Simulation summary

## (110)-oriented tetragonal Ni2PdCo2 surface in I4/mmm, 5.4 Å slab
DFT-PBEsol results
surface formation energy: 2.46 J/m^2

## ThSi2-type YSi2 in I41/amd, calcium replacing yttrium, site fraction 1/10
DFT-PBEsol results
substitution energy E_sub: 0.69 eV

## (100)-oriented tetragonal AlAg2BSe4 surface in I-4, 5.8 Å slab
mBEEF results
ionization potential (IP): 6.24 eV

## CaY2O4 in Cmcm, Sr substituting for Y, 1 in 8
DFT-PBEsol results
substitution energy E_sub: 4.45 eV

## LaFeCoB2 in I-4m2, neutral Co-on-B antisite, 25-atom cell
r2SCAN+rVV10 results
remark: doubtful: the average over energy may be far from the value at the Fermi level itself, and can even change the other way
DOS within ~0.4 eV of EF: 0.769 states/eV per atom

## (001)-oriented orthorhombic TlCO2H surface in Pnna, 8.7 Å slab
DFT-r2SCAN results
ionization potential (IP): 6.44 eV

## LaAg2Al3 in P6/mmm
TM results
DOS within ~0.4 eV of EF: 0.322 states/eV per atom

## monoclinic Cd2Sr3P4 in C2/m, carbon replacing phosphorus (8-fold site), site fraction 1/16
DFT (LDA) results
remark: doubtful: it includes the strain energy of another functional's geometry
substitution energy E_sub: 3.69 eV

## trigonal Al3CuZr3Si2 in P31m, neutral zirconium on the copper site, supercell size: 54 atoms
DFT-HSE06 results
DOS within ~0.4 eV of EF: 0.400 states/eV per atom

## tetragonal PdV8 in I4/mmm
MACE-MPA-0 (machine-learned potential) results
mean atomic volume: 13.5 Å3/atom

## (10-10)-oriented hexagonal CaSb surface in P63/mmc, 4.1 Å slab
revTPSS results
work function Φ: 2.88 eV

## monoclinic ordered Hf0.5Ti0.5GeO4 in Cm, neutral interstitial germanium, supercell size: 36 atoms
DFT-PBEsol results
calculated HOMO-LUMO gap: 0.117 eV

## SmBi2O4Br in P4/mmm, neutral Sm vacancy, 32-atom cell, from the pure elements
PET-OMat-S (machine-learned potential) results
energy of formation: 13.72 eV

## TiAl5 in C2/m, Ge substituting for Al (site 1 of 3), 1 in 30
DFT-r2SCAN results
unit cell dimension a: 4.992 angstrom
lattice parameter b: 8.537 angstrom
length of lattice vector c: 4.832 angstrom
mean dopant–neighbour distance over the 12 closest atoms: 2.839 angstrom
change in average atomic volume: 0.037 %

## (100)-oriented monoclinic NbZrNO3 surface in P21, 14.9 Å slab
WC results
calculated direct band gap: 2.550 eV

## (010)-oriented orthorhombic Co2CuSrF8 surface in Cmmm, 7.2 Å slab
r2SCAN+rVV10 results
highest spin magnetic moment among all atomic sites: 2.745 Bohr magnetons